Computed values

clean Au(111), ordered monolayer of the phosphonic acid C2H7O3P (R-PO(OH)2 → RPO3H* + ½ H2, R = ethyl), packing density 3.43 molecules/nm², 1 per supercell by rev-vdW-DF2 (remark: this kind of calculation missed its lab check; such changes were mostly too negative; without the herringbone reconstruction) => Φ<sub>coated</sub> − Φ<sub>uncoated</sub> -0.85 eV
bare NiAl(110), ordered monolayer of the phosphonic acid C12H24F3O3P (R-PO(OH)2 → RPO3H* + ½ H2, R = 12,12,12-trifluorododecyl), 4.33 molecules per nm², 1 per cell by rev-vdW-DF2 (remark: this kind of calculation missed its lab check; such changes were mostly too negative) => Φ<sub>coated</sub> − Φ<sub>uncoated</sub> -0.19 eV
clean MgO(100) surface, ordered monolayer of the alcohol C18H38O (R-OH → RO* + H*, R = octadecyl, H* on a surface anion), packing density 3.25 molecules/nm², 2 per supercell by BEEF-vdW on rev-vdW-DF2 geometries (remark: this kind of calculation missed its lab check; such changes were mostly too negative; protons moved, so the layer isn't quite the equation's product) => work function shift ΔΦ on coating (vacuum-level step, excluding band bending) 0.06 eV
hydroxylated α-Al<sub>2</sub>O<sub>3</sub>(0001) slab with 15.3 bridging OH per nm² of surface, ordered monolayer of the silanetriol C6H3F5O3Si (O-H* + R-Si(OH)3 → O-Si(OH)2R* + H2O, R = pentafluorophenyl), packing density 2.56 molecules/nm², 1 per supercell by optB88-vdW on rev-vdW-DF2 geometries (remark: this kind of calculation missed its lab check; such changes were mostly too negative; the silanes aren't cross-linked) => work function shift ΔΦ on coating (vacuum-level step, excluding band bending) 2.13 eV
clean AlN(10-10) surface, ordered monolayer of the carboxylic acid C19H38O2 (R-COOH → RCOO* + H*, R = octadecyl, H* on a surface anion), packing density 3.24 molecules/nm², 1 per supercell by r2SCAN+rVV10 on rev-vdW-DF2 geometries (remark: this kind of calculation missed its lab check; such changes were mostly too negative) => work function shift ΔΦ on coating (vacuum-level step, excluding band bending) -1.50 eV
bare β-Mo2N(001), ordered monolayer of the amine C18H39N (R-NH2 → RNH2*, R = octadecyl), 5.54 molecules per nm², 1 per cell by optB88-vdW on rev-vdW-DF2 geometries (remark: this kind of calculation missed its lab check; r2SCAN+rVV10's magnetism here may be an artefact; such changes were mostly too negative; noisy by about 0.05 eV; its size may be too small, as electrons can leak through the layer) => Φ<sub>coated</sub> − Φ<sub>uncoated</sub> -2.52 eV
clean Ta(110), ordered monolayer of the phosphonic acid C6H6F9O3P (R-PO(OH)2 → RPO3H* + ½ H2, R = 1H,1H,2H,2H-perfluorohexyl), packing density 3.72 molecules/nm², 2 per supercell by r2SCAN+rVV10 on rev-vdW-DF2 geometries (remark: this kind of calculation missed its lab check; such changes were mostly too negative) => Φ<sub>coated</sub> − Φ<sub>uncoated</sub> -0.57 eV
clean Pt(111), ordered monolayer of the amine C8H19N (R-NH2 → RNH2*, R = octyl), packing density 4.28 molecules/nm², 2 per supercell by BEEF-vdW on rev-vdW-DF2 geometries (remark: this kind of calculation missed its lab check; such changes were mostly too negative) => Φ<sub>coated</sub> − Φ<sub>uncoated</sub> -3.30 eV
bare Ru(10-10), ordered monolayer of the phosphonic acid C4H11O3P (R-PO(OH)2 → RPO3H* + ½ H2, R = butyl), 3.49 molecules per nm², 2 per cell by rev-vdW-DF2 (remark: this kind of calculation missed its lab check; such changes were mostly too negative) => Φ<sub>coated</sub> − Φ<sub>uncoated</sub> -1.39 eV
clean Pd(111), ordered monolayer of the amine C4H11N (R-NH2 → RNH2*, R = butyl), packing density 3.81 molecules/nm², 1 per supercell by optB88-vdW on rev-vdW-DF2 geometries (remark: this kind of calculation missed its lab check; r2SCAN+rVV10's magnetism here may be an artefact; such changes were mostly too negative; noisy by about 0.05 eV) => Φ<sub>coated</sub> − Φ<sub>uncoated</sub> -2.74 eV
bare tetragonal SrTiO3(001), TiO2-ended, ordered monolayer of the sulfonic acid C6H6O3S (R-SO3H → RSO3* + H*, R = phenyl, H* on a surface anion), packing density 4.95 molecules/nm², 3 per supercell by rev-vdW-DF2 (remark: this kind of calculation missed its lab check; such changes were mostly too negative) => work function shift ΔΦ on coating (vacuum-level step, excluding band bending) -0.92 eV
clean TiN(100) surface, ordered monolayer of the carboxylic acid C7HF5O2 (R-COOH → RCOO* + ½ H2, R = pentafluorophenyl), packing density 3.74 molecules/nm², 2 per supercell by r2SCAN+rVV10 on rev-vdW-DF2 geometries (remark: this kind of calculation missed its lab check; such changes were mostly too negative) => Φ<sub>coated</sub> − Φ<sub>uncoated</sub> 1.79 eV
4H-SiC(0001), with one OH on each top Si atom, ordered monolayer of the silanetriol C12H12O3Si (O-H* + R-Si(OH)3 → O-Si(OH)2R* + H2O, R = biphenyl-4-yl), 3.49 molecules per nm², 2 per cell by BEEF-vdW on rev-vdW-DF2 geometries (remark: this kind of calculation missed its lab check; on the hexagonally stacked one of this polytype's two terraces; such changes were mostly too negative; the silanes aren't cross-linked; the uncoated slab has two close forms, which differ in work function) => work function shift ΔΦ on coating (vacuum-level step, excluding band bending) -0.65 eV
bare β-Mo<sub>2</sub>N-type tetragonal W<sub>2</sub>N(001), ordered monolayer of the carboxylic acid C9H18O2 (R-COOH → RCOO* + ½ H2, R = octyl), packing density 3.64 molecules/nm², 2 per supercell by BEEF-vdW on rev-vdW-DF2 geometries (remark: this kind of calculation missed its lab check; such changes were mostly too negative) => Φ<sub>coated</sub> − Φ<sub>uncoated</sub> -1.27 eV
clean GaN(10-10) surface, ordered monolayer of the carboxylic acid C8H8O2 (R-COOH → RCOO* + H*, R = benzyl, H* on a surface anion), packing density 2.43 molecules/nm², 2 per supercell by rev-vdW-DF2 (remark: this kind of calculation missed its lab check; such changes were mostly too negative) => work function shift ΔΦ on coating (vacuum-level step, excluding band bending) -1.26 eV
clean Al(111), ordered monolayer of the carboxylic acid C8H8O2 (R-COOH → RCOO* + ½ H2, R = benzyl), packing density 4.15 molecules/nm², 2 per supercell by optB88-vdW on rev-vdW-DF2 geometries (remark: this kind of calculation missed its lab check; such changes were mostly too negative; noisy by about 0.05 eV; a thicker slab binds a little more weakly) => Φ<sub>coated</sub> − Φ<sub>uncoated</sub> -1.20 eV
unmodified ZrO<sub>2</sub>(001) in the monoclinic phase, ordered monolayer of the phosphonic acid C10H6F17O3P (R-PO(OH)2 → RPO3H* + H*, R = 1H,1H,2H,2H-perfluorodecyl, H* on a surface anion), packing density 2.48 molecules/nm², 2 per supercell by BEEF-vdW on rev-vdW-DF2 geometries (remark: this kind of calculation missed its lab check; such changes were mostly too negative; the surface may rebuild to a lower form; protons moved, so the layer isn't quite the equation's product; includes a rearrangement of the surface) => work function shift ΔΦ on coating (vacuum-level step, excluding band bending) -0.23 eV
bare rutile GeO<sub>2</sub>(110), ordered monolayer of the phosphonic acid C8H19O3P (R-PO(OH)2 → RPO3H* + H*, R = octyl, H* on a surface anion), packing density 3.74 molecules/nm², 2 per supercell by r2SCAN+rVV10 on rev-vdW-DF2 geometries (remark: this kind of calculation missed its lab check; sensitive to the slab's thickness; such changes were mostly too negative; a proton has passed between the heads, so the equation gives their average form) => work function shift ΔΦ on coating (vacuum-level step, excluding band bending) -2.38 eV
clean Re(0001), ordered monolayer of the amine C8H19N (R-NH2 → RNH2*, R = octyl), packing density 4.36 molecules/nm², 2 per supercell by optB88-vdW on rev-vdW-DF2 geometries (remark: this kind of calculation missed its lab check; such changes were mostly too negative; noisy by about 0.05 eV) => Φ<sub>coated</sub> − Φ<sub>uncoated</sub> -2.85 eV
clean Ni(111), ordered monolayer of the phosphonic acid C11H25O3P (R-PO(OH)2 → RPO3H* + ½ H2, R = undecyl), packing density 4.81 molecules/nm², 1 per supercell by optB88-vdW on rev-vdW-DF2 geometries (remark: this kind of calculation missed its lab check; such changes were mostly too negative; noisy by about 0.05 eV) => Φ<sub>coated</sub> − Φ<sub>uncoated</sub> -1.28 eV
clean RuAl(110) surface, ordered monolayer of the carboxylic acid C7H5F9O2 (R-COOH → RCOO* + ½ H2, R = 1H,1H,2H,2H-perfluorohexyl), packing density 2.66 molecules/nm², 1 per supercell by rev-vdW-DF2 (remark: this kind of calculation missed its lab check; r2SCAN+rVV10's magnetism here may be an artefact; such changes were mostly too negative) => Φ<sub>coated</sub> − Φ<sub>uncoated</sub> -0.78 eV
bare WC(0001), ending in W, ordered monolayer of the carboxylic acid C11H5F17O2 (R-COOH → RCOO* + ½ H2, R = 1H,1H,2H,2H-perfluorodecyl), packing density 2.73 molecules/nm², 1 per supercell by optB88-vdW on rev-vdW-DF2 geometries (remark: this kind of calculation missed its lab check; such changes were mostly too negative; noisy by about 0.05 eV; a carboxylate has bent over, and binds through its carbon too) => Φ<sub>coated</sub> − Φ<sub>uncoated</sub> -0.01 eV
clean TiC(100) surface, ordered monolayer of the carboxylic acid C7H6O2 (R-COOH → RCOO* + ½ H2, R = phenyl), packing density 3.06 molecules/nm², 2 per supercell by rev-vdW-DF2 (remark: this kind of calculation missed its lab check; such changes were mostly too negative) => Φ<sub>coated</sub> − Φ<sub>uncoated</sub> -0.74 eV
unmodified HfO<sub>2</sub>(001) in the monoclinic phase, ordered monolayer of the sulfonic acid C6H6O3S (R-SO3H → RSO3* + H*, R = phenyl, H* on a surface anion), packing density 2.53 molecules/nm², 2 per supercell by rev-vdW-DF2 (remark: this kind of calculation missed its lab check; such changes were mostly too negative; the surface may rebuild to a lower form; includes a rearrangement of the surface) => work function shift ΔΦ on coating (vacuum-level step, excluding band bending) -0.93 eV
bare θ-TaN(0001), ending in Ta, ordered monolayer of the amine C6H7N (R-NH2 → RNH2*, R = phenyl), packing density 3.84 molecules/nm², 2 per supercell by rev-vdW-DF2 (remark: this kind of calculation missed its lab check; such changes were mostly too negative; a ring has leant over, and binds through its carbons) => Φ<sub>coated</sub> − Φ<sub>uncoated</sub> -2.37 eV
bare Co(0001), ordered monolayer of the sulfonic acid C6H6O3S (R-SO3H → RSO3* + ½ H2, R = phenyl), 3.17 molecules per nm², 1 per cell by r2SCAN+rVV10 on rev-vdW-DF2 geometries (remark: this kind of calculation missed its lab check; such changes were mostly too negative) => Φ<sub>coated</sub> − Φ<sub>uncoated</sub> -0.65 eV
bare Cu(100), ordered monolayer of the sulfonic acid C4H10O3S (R-SO3H → RSO3* + ½ H2, R = butyl), 4.51 molecules per nm², 2 per cell by BEEF-vdW on rev-vdW-DF2 geometries (remark: this kind of calculation missed its lab check; such changes were mostly too negative) => Φ<sub>coated</sub> − Φ<sub>uncoated</sub> -1.01 eV
H-terminated (111) face of diamond, one H on every top C atom, ordered monolayer of the alkyne C10H18 (C-H* + R-C≡CH → C-CH=CHR*, R = octyl), packing density 3.65 molecules/nm², 1 per supercell by optB88-vdW on rev-vdW-DF2 geometries (remark: this kind of calculation missed its lab check; such changes were mostly too negative) => work function shift ΔΦ on coating (vacuum-level step, excluding band bending) -0.42 eV
hydroxylated wurtzite ZnO(0001), with 5.6 bridging OH per nm², ordered monolayer of the aminosilane C16H37NSi (O-H* + R-SiMe2(NMe2) → O-SiMe2R* + HNMe2, R = dodecyl), packing density 2.22 molecules/nm², 2 per supercell by BEEF-vdW on rev-vdW-DF2 geometries (remark: this kind of calculation missed its lab check; the polar slab has an unscreened field; such changes were mostly too negative) => work function shift ΔΦ on coating (vacuum-level step, excluding band bending) 0.65 eV
bare rutile SnO<sub>2</sub>(110), ordered monolayer of the phosphonic acid C2H7O3P (R-PO(OH)2 → RPO3H* + H*, R = ethyl, H* on a surface anion), packing density 2.33 molecules/nm², 1 per supercell by r2SCAN+rVV10 on rev-vdW-DF2 geometries (remark: this kind of calculation missed its lab check; sensitive to the slab's thickness; such changes were mostly too negative; protons moved, so the layer isn't quite the equation's product) => work function shift ΔΦ on coating (vacuum-level step, excluding band bending) -1.41 eV
bare Ir(111), ordered monolayer of the amine C4H11N (R-NH2 → RNH2*, R = butyl), 3.93 molecules per nm², 1 per cell by rev-vdW-DF2 (remark: this kind of calculation missed its lab check; such changes were mostly too negative) => Φ<sub>coated</sub> − Φ<sub>uncoated</sub> -3.10 eV
hydrogen-terminated silicon (111) surface with a single hydrogen atom on every outermost silicon atom, ordered monolayer of the alkene C13H27N (Si-H* + R-CH=CH2 → Si-CH2CH2R*, R = 11-aminoundecyl), packing density 3.91 molecules/nm², 2 per supercell by rev-vdW-DF2 (remark: this kind of calculation missed its lab check; such changes were mostly too negative) => work function shift ΔΦ on coating (vacuum-level step, excluding band bending) -1.52 eV